Calculated properties

Compound; Symmetry; Functional; Result
monoclinic BCuSSe; Cc; r2SCAN; "maximum Pockels coefficient r_max 1.01 pm/V; (n³r)_max 23.3 pm/V; largest n³r divided by the dielectric constant along the field 2.46 pm/V"
orthorhombic strontium calcium phosphide Sr₂CaP₂; Cmc2₁; r2SCAN and r2SCAN+rVV10; "maximum Pockels coefficient r_max 2.20 pm/V; (n³r)_max 34.8 pm/V; largest n³r divided by the dielectric constant along the field 2.39 pm/V"
hexagonal cadmium sulfide CdS; P6₃mc; r2SCAN and r2SCAN+rVV10; "maximum Pockels coefficient r_max 3.39 pm/V; (n³r)_max 43.3 pm/V; largest n³r divided by the dielectric constant along the field 4.84 pm/V"
Na2Ga2GeS6; Fdd2; r2SCAN; "maximum Pockels coefficient r_max 1.42 pm/V; (n³r)_max 12.2 pm/V; largest n³r divided by the dielectric constant along the field 1.59 pm/V"
orthorhombic strontium scandium aluminum oxide Sr₂ScAlO₅; Ima2; r2SCAN; "maximum Pockels coefficient r_max 2.19 pm/V; (n³r)_max 14.7 pm/V; largest n³r divided by the dielectric constant along the field 0.65 pm/V"
hexagonal BO₉Tb₃W; P6₃; r2SCAN; "maximum Pockels coefficient r_max 1.76 pm/V; (n³r)_max 15.2 pm/V; largest n³r divided by the dielectric constant along the field 0.96 pm/V"
rhombohedral yttrium indium sulfide YInS₂; R3m; r2SCAN and r2SCAN+rVV10; "maximum Pockels coefficient r_max 14.3 pm/V; (n³r)_max 363 pm/V; largest n³r divided by the dielectric constant along the field 7.38 pm/V"
benitoite-type CaKO₉P₃; -; r2SCAN; "maximum Pockels coefficient r_max 0.27 pm/V; (n³r)_max 0.93 pm/V; largest n³r divided by the dielectric constant along the field 0.18 pm/V"
orthorhombic AlMgNO; Pca2₁; r2SCAN; "maximum Pockels coefficient r_max 2.64 pm/V; (n³r)_max 18.2 pm/V; largest n³r divided by the dielectric constant along the field 2.31 pm/V"
orthorhombic ordered SnSe₀.₅S₀.₅; Pmn2₁; r2SCAN and r2SCAN+rVV10; "maximum Pockels coefficient r_max 3.93 pm/V; (n³r)_max 195 pm/V; largest n³r divided by the dielectric constant along the field 7.19 pm/V"
triclinic Al₂SSe₃Zn; P1; r2SCAN; "maximum Pockels coefficient r_max 2.36 pm/V; (n³r)_max 29.8 pm/V; largest n³r divided by the dielectric constant along the field 3.61 pm/V"
tetragonal copper indium selenide CuInSe₂; I4̄2m; r2SCAN and r2SCAN+rVV10; "maximum Pockels coefficient r_max 4.93 pm/V; (n³r)_max 90.5 pm/V; largest n³r divided by the dielectric constant along the field 8.16 pm/V"
monoclinic FNbO₂; Cc; r2SCAN; "maximum Pockels coefficient r_max 78.4 pm/V; (n³r)_max 853 pm/V; largest n³r divided by the dielectric constant along the field 18.4 pm/V"
NH4Be2(BO3)F2; R3; r2SCAN and r2SCAN+rVV10; "maximum Pockels coefficient r_max 1.15 pm/V; (n³r)_max 3.94 pm/V; largest n³r divided by the dielectric constant along the field 0.72 pm/V"
langasite-type Ca₃Ga₃NbO₁₄Si₂; -; r2SCAN; "maximum Pockels coefficient r_max 0.83 pm/V; (n³r)_max 4.92 pm/V; largest n³r divided by the dielectric constant along the field 0.24 pm/V"
Li3VO4; Pmn21; r2SCAN; "maximum Pockels coefficient r_max 0.63 pm/V; (n³r)_max 3.45 pm/V; largest n³r divided by the dielectric constant along the field 0.53 pm/V"
orthorhombic cadmium beryllium telluride CdBeTe₂; Pmc2₁; r2SCAN and r2SCAN+rVV10; "maximum Pockels coefficient r_max 3.33 pm/V; (n³r)_max 66.5 pm/V; largest n³r divided by the dielectric constant along the field 6.74 pm/V"
rhombohedral ordered Cd₀.₅Zn₀.₅Te; R3m; r2SCAN and r2SCAN+rVV10; "maximum Pockels coefficient r_max 5.97 pm/V; (n³r)_max 130 pm/V; largest n³r divided by the dielectric constant along the field 12.4 pm/V"
InGaS3; Cmc21; r2SCAN and r2SCAN+rVV10; "maximum Pockels coefficient r_max 3.07 pm/V; (n³r)_max 34.7 pm/V; largest n³r divided by the dielectric constant along the field 2.77 pm/V"
orthorhombic strontium yttrium aluminum oxide SrYAl₃O₇; Cmm2; r2SCAN; "maximum Pockels coefficient r_max 0.69 pm/V; (n³r)_max 3.64 pm/V; largest n³r divided by the dielectric constant along the field 0.46 pm/V"
tetragonal cadmium beryllium sulfide Cd₃BeS₄; I4̄2m; r2SCAN; "maximum Pockels coefficient r_max 2.83 pm/V; (n³r)_max 35.9 pm/V; largest n³r divided by the dielectric constant along the field 3.96 pm/V"
monoclinic ordered AgAlTe₀.₅S₁.₅; C2; r2SCAN; "maximum Pockels coefficient r_max 3.57 pm/V; (n³r)_max 51.8 pm/V; largest n³r divided by the dielectric constant along the field 6.02 pm/V"
trigonal lithium magnesium aluminum hydride LiMgAlH₆; P321; r2SCAN; "maximum Pockels coefficient r_max 0.48 pm/V; (n³r)_max 3.47 pm/V; largest n³r divided by the dielectric constant along the field 0.36 pm/V"
cubic Ag₃Ge₅P₆; I4̄3m; r2SCAN; "maximum Pockels coefficient r_max 0.59 pm/V; (n³r)_max 37.0 pm/V; largest n³r divided by the dielectric constant along the field 2.05 pm/V; refraction index 3.966"